Computed values

ScAl₄N₅ (Immm, No. 71), under biaxial strain of -2.4% in the (001) plane | r²SCAN | longest distance from Al to its first shell of neighbours 2.092 Å | strain normal to the (001) plane 0.884 %
Pd₆CoAl₂ (Fmmm, No. 69) | GGA-PBEsol | longest distance from Al to its first shell of neighbours 2.977 Å
Ce2Ru2Al2C (C2/m), -1% uniaxial strain along [100] | GGA-PBEsol | longest distance from Al to its first shell of neighbours 2.732 Å | mean transverse strain 0.303 %
YScAl₄N₆ (Pm, No. 6), uniaxially strained by +2.4% along [001] | GGA-PBEsol | longest distance from Al to its first shell of neighbours 2.301 Å | mean transverse strain -0.338 %
Mn₂Co₃Al (Cmmm, No. 65), uniaxially strained by -1% along [001] | GGA-PBEsol | longest distance from Al to its first shell of neighbours 2.813 Å | mean transverse strain 0.365 %
Ca₂Au₂Ga₃Al (Cm, No. 8), uniaxially strained by +2.4% along [100] | r²SCAN | longest distance from Al to its first shell of neighbours 2.889 Å | mean transverse strain -0.422 %
MnGaAl₃ (Imma, No. 74), under biaxial strain of +1.5% in the (001) plane | GGA-PBEsol | longest distance from Al to its first shell of neighbours 3.141 Å | strain normal to the (001) plane -0.557 %
Ga₆AlBN₄As₄ (P1, No. 1), under biaxial strain of -1.5% in the (001) plane | r²SCAN | longest distance from Al to its first shell of neighbours 1.851 Å | strain normal to the (001) plane 1.015 %
AlAu₃O₆ (C2/m, No. 12), uniaxially strained by -0.5% along [010] | HSE | longest distance from Al to its first shell of neighbours 1.962 Å | mean transverse strain 0.193 %
HfZr₂CoNi₂Al₃ (Amm2, No. 38), under biaxial strain of +1% in the (001) plane | r²SCAN | longest distance from Al to its first shell of neighbours 3.021 Å | strain normal to the (001) plane -0.959 %
Ba₃Al₂In₄ (C2/m, No. 12), at a pressure of 1.5 GPa | r²SCAN | longest distance from Al to its first shell of neighbours 3.076 Å | change in volume -3.928 %
h-TiAl₂, under biaxial strain of +0.75% in the (100) plane | r²SCAN | longest distance from Al to its first shell of neighbours 2.907 Å | strain normal to the (100) plane -0.475 %